Calculated properties

According to r2SCAN+rVV10, AlTe in P-3m1 has a mean Bader charge on tellurium atoms of -1.34 e.
According to DFT (r2SCAN), Ca2Au2Ga3 in C2/m has a mean Bader charge on calcium atoms of 1.39 e, a mean Bader charge on gold atoms of -1.27 e and a mean Bader charge on gallium atoms of -0.08 e.
According to DFT (r2SCAN), Ag1 Co1 La1 in C2/m has a mean Bader charge on lanthanum atoms of 1.33 e, a mean Bader charge on cobalt atoms of -0.56 e and a mean Bader charge on silver atoms of -0.77 e.
According to DFT (r2SCAN), InZr2(PO4)3 in R-3c has a mean Bader charge on indium atoms of 0.91 e, a mean Bader charge on zirconium atoms of 2.83 e, a mean Bader charge on phosphorus atoms of 3.91 e and a mean Bader charge on oxygen atoms of -1.53 e.
At the DFT (r2SCAN) level, Nb2 Si1 V3 in R3̄m shows a mean Bader charge on niobium atoms of 0.50 e, a mean Bader charge on vanadium atoms of 0.14 e and a mean Bader charge on silicon atoms of -1.41 e.
At the r2SCAN+rVV10 level, At6 Ca1 Mg2 in C2/m shows a mean Bader charge on calcium atoms of 1.47 e, a mean Bader charge on magnesium atoms of 1.65 e and a mean Bader charge on astatine atoms of -0.79 e.
At the DFT (r2SCAN) level, In1 La1 in Pmma shows a mean Bader charge on lanthanum atoms of 1.13 e and a mean Bader charge on indium atoms of -1.13 e.
According to r2SCAN+U, Cr1 F6 Mo1 in R3̄ has a mean Bader charge on chromium atoms of 2.09 e, a mean Bader charge on molybdenum atoms of 2.24 e and a mean Bader charge on fluorine atoms of -0.72 e.
According to r2SCAN+U, TlPuSn2Br8 in P-1 has a mean Bader charge on thallium atoms of 0.72 e, a mean Bader charge on plutonium atoms of 1.95 e, a mean Bader charge on tin atoms of 1.22 e and a mean Bader charge on bromine atoms of -0.64 e.
At the DFT (r2SCAN) level, Ge2 Mg2 Ni3 in R3m shows a mean Bader charge on magnesium atoms of 1.60 e, a mean Bader charge on nickel atoms of -0.69 e and a mean Bader charge on germanium atoms of -0.57 e.
At the r2SCAN+rVV10 level, Dy1 Sb1 Zr1 in I4/mmm shows a mean Bader charge on dysprosium atoms of 1.36 e, a mean Bader charge on zirconium atoms of 0.57 e and a mean Bader charge on antimony atoms of -1.93 e.
According to DFT (r2SCAN), BaCu2Ga in P63/mmc has a mean Bader charge on barium atoms of 1.16 e, a mean Bader charge on copper atoms of -0.43 e and a mean Bader charge on gallium atoms of -0.31 e.
According to r2SCAN+U, Li4Cr2Si3O10 in C2/c has a mean Bader charge on lithium atoms of 0.91 e, a mean Bader charge on chromium atoms of 1.48 e, a mean Bader charge on silicon atoms of 3.31 e and a mean Bader charge on oxygen atoms of -1.65 e.
At the r2SCAN+U level, Ca1 Mn4 O12 Y3 in Pm shows a mean Bader charge on calcium atoms of 1.60 e, a mean Bader charge on yttrium atoms of 2.24 e, a mean Bader charge on manganese atoms of 1.85 e and a mean Bader charge on oxygen atoms of -1.31 e.
At the DFT (r2SCAN) level, Eu1 O16 Ta6 in Amm2 shows a mean Bader charge on europium atoms of 1.75 e, a mean Bader charge on tantalum atoms of 3.06 e and a mean Bader charge on oxygen atoms of -1.26 e.
According to DFT (r2SCAN), P2 Si1 Sr1 in C2/c has a mean Bader charge on strontium atoms of 1.48 e, a mean Bader charge on silicon atoms of 2.10 e and a mean Bader charge on phosphorus atoms of -1.79 e.
At the DFT (r2SCAN) level, As1 Ni4 Y1 in Cmmm shows a mean Bader charge on yttrium atoms of 1.72 e, a mean Bader charge on nickel atoms of -0.29 e and a mean Bader charge on arsenic atoms of -0.56 e.
At the DFT (r2SCAN) level, LaIr2PdAl4 in R-3m shows a mean Bader charge on lanthanum atoms of 1.36 e, a mean Bader charge on iridium atoms of -3.30 e, a mean Bader charge on palladium atoms of -1.35 e and a mean Bader charge on aluminum atoms of 1.65 e.
At the DFT (r2SCAN) level, Ga1 Rh2 Zn5 in Pbam shows a mean Bader charge on rhodium atoms of -0.70 e, a mean Bader charge on zinc atoms of 0.21 e and a mean Bader charge on gallium atoms of 0.37 e.
According to DFT (r2SCAN), RhPt3Sb8 in R-3 has a mean Bader charge on rhodium atoms of -0.60 e, a mean Bader charge on platinum atoms of -0.89 e and a mean Bader charge on antimony atoms of 0.41 e.
At the DFT (r2SCAN) level, Ag3 Al4 Au1 Y2 in P4̄m2 shows a mean Bader charge on yttrium atoms of 1.72 e, a mean Bader charge on silver atoms of -2.05 e, a mean Bader charge on gold atoms of -2.11 e and a mean Bader charge on aluminum atoms of 1.20 e.
At the DFT (r2SCAN) level, OsSi4As4 in P1 shows a mean Bader charge on osmium atoms of -0.69 e, a mean Bader charge on silicon atoms of 1.16 e and a mean Bader charge on arsenic atoms of -0.99 e.
According to DFT (r2SCAN), ZrCoAl in P-62m has a mean Bader charge on zirconium atoms of 1.41 e, a mean Bader charge on cobalt atoms of -2.27 e and a mean Bader charge on aluminum atoms of 0.87 e.
At the DFT (r2SCAN) level, Ga1 In1 S2 Se2 Zn1 in C2 shows a mean Bader charge on zinc atoms of 0.89 e, a mean Bader charge on indium atoms of 1.25 e, a mean Bader charge on gallium atoms of 1.20 e, a mean Bader charge on selenium atoms of -0.75 e and a mean Bader charge on sulfur atoms of -0.92 e.
According to DFT (r2SCAN), Sr2ZnGe3 in P63/mmc has a mean Bader charge on strontium atoms of 1.38 e, a mean Bader charge on zinc atoms of -0.13 e and a mean Bader charge on germanium atoms of -0.87 e.
At the DFT (r2SCAN) level, Al1 O13 Pb4 Sb3 in R3m shows a mean Bader charge on lead atoms of 1.39 e, a mean Bader charge on aluminum atoms of 2.60 e, a mean Bader charge on antimony atoms of 3.10 e and a mean Bader charge on oxygen atoms of -1.34 e.
According to DFT (r2SCAN), C2 Hf4 P1 Sn1 in P6̄m2 has a mean Bader charge on hafnium atoms of 1.77 e, a mean Bader charge on tin atoms of -1.00 e, a mean Bader charge on carbon atoms of -2.24 e and a mean Bader charge on phosphorus atoms of -1.61 e.
At the DFT (r2SCAN) level, Bi1 Sc2 Se1 in R3m shows a mean Bader charge on scandium atoms of 1.53 e, a mean Bader charge on bismuth atoms of -1.47 e and a mean Bader charge on selenium atoms of -1.60 e.
According to DFT (r2SCAN), Cu1 La1 P1 in P6̄m2 has a mean Bader charge on lanthanum atoms of 1.49 e, a mean Bader charge on copper atoms of -0.24 e and a mean Bader charge on phosphorus atoms of -1.25 e.
According to DFT (r2SCAN), Y12MgCo6 in Im-3 has a mean Bader charge on yttrium atoms of 1.16 e, a mean Bader charge on magnesium atoms of -1.53 e and a mean Bader charge on cobalt atoms of -1.86 e.
At the r2SCAN+rVV10 level, Au2 Br3 Cl1 Cs6 in C2/m shows a mean Bader charge on cesium atoms of 0.82 e, a mean Bader charge on gold atoms of -0.78 e, a mean Bader charge on bromine atoms of -0.83 e and a mean Bader charge on chlorine atoms of -0.86 e.
According to r2SCAN+rVV10, C₁₉H₁₅N₂P in P1̄ has a mean Bader charge on carbon atoms of -0.01 e, a mean Bader charge on hydrogen atoms of 0.08 e, a mean Bader charge on phosphorus atoms of 1.88 e and a mean Bader charge on nitrogen atoms of -1.44 e.